At the OFR2 level, In6N4PAs [P3m1, no. 156] (at 2 GPa) shows an atomic volume of 18.5 A^3/atom.

According to GGA-PBEsol, Si4Se5O [C2/m, no. 12] has an average DOS within approximately ±0.2 eV of the Fermi level of 0.331 states/eV per atom.

At the r2SCAN+rVV10 level, C5H4F2OS2 [C2/c, no. 15] (+1% biaxial strain in the (100) plane) (remark: doubtful) shows a hole effective mass (harmonic mean over directions) of 3.409 m0.

According to r²SCAN, SrPdP6 [C2/m] (remark: doubtful: the gap is so narrow that the bands may be inverted) has a conduction-band effective mass of 0.20 m0.

According to r²SCAN, IrRh2Co2Pt3 [Fmmm, no. 69] (remark: doubtful: it includes the strain energy of another functional's geometry) has a formation energy from the elements of -0.05 eV atom⁻¹.

According to GGA-PBEsol, Mn4VFeTi2N2 [I4/mmm, no. 139] (remark: doubtful) has a net spin moment of 0.13 μB/atom.

At the GGA-PBEsol level, Fe2PdNi9 [P4/mmm, no. 123] shows a ρ_calc of 9.479 g cm⁻³, a mean nearest-neighbour distance of 2.449 Å, a length of lattice vector a of 3.525 Å, a c lattice constant of 10.52 Å and an average of the 12 shortest interatomic distances from the Pd site of 2.534 Å.

According to rSCAN, SrNiAgSi [R3m, no. 160] has an average DOS within approximately ±0.2 eV of the Fermi level of 0.450 states/eV per atom and a mean magnitude of the group velocity on the Fermi surface of 5.839 10⁵ m/s.

At the HSE level, Zn3SeTe2 [C222, no. 21] (+0.75% biaxial strain in the (001) plane) shows a length of lattice vector a of 4.298 Å, a b lattice parameter of 7.246 Å, a c lattice constant of 9.447 Å, a ρ_calc of 5.986 g cm⁻³, a mean nearest-neighbour distance of 2.616 Å and a shortest Zn nearest-neighbour distance of 2.560 Å.

According to r²SCAN, YAu2Zn5 [Immm, no. 71] (+0.75% biaxial strain in the (001) plane) has an atomic volume of 17.8 A^3/atom.

At the AM05 level, NaHg2InS4 [Cm, no. 8] shows a formation energy from the elements of -0.54 eV atom⁻¹.

According to HSE, LuCuP2 [P4/nmm, no. 129] has an average DOS within approximately ±0.2 eV of the Fermi level of 0.141 states/eV per atom.

According to r²SCAN, CrTi3C2N2 [P-6m2, no. 187] has an atomic volume of 10.1 A^3/atom.

According to r²SCAN, Sr2CaO2I2 [C2/m, no. 12] has a polycrystalline shear modulus in the Voigt-Reuss-Hill approximation of 14.61 GPa, a Hill-averaged Young's modulus of 37.93 GPa, a polycrystalline Poisson's ratio ν (Hill average) of 0.298, a polycrystalline longitudinal sound velocity of 3.401 km s⁻¹ and a shear sound speed (polycrystalline) of 1.825 km s⁻¹.

At the GGA-PBEsol level, rock salt potassium bromide (+3% uniaxial strain along [111]) shows a length of lattice vector a of 6.578 Å, a ρ_calc of 2.780 g cm⁻³, a mean nearest-neighbour distance of 3.289 Å, a shortest Br nearest-neighbour distance of 3.289 Å, a maximum distance from Br to its first-shell neighbors of 3.289 Å and a ⟨ε⊥⟩ of -1.032 %. Experiment gives unstrained KBr (rock salt, Fm-3m) a = 6.59 Å (single crystal, X-ray diffraction). Experiment gives unstrained KBr (rocksalt, Fm-3m) a density of 2.75 g/cm³.

According to HSEsol, HgTaNi2 [P4/mmm, no. 123] has an atomic volume of 14.4 A^3/atom.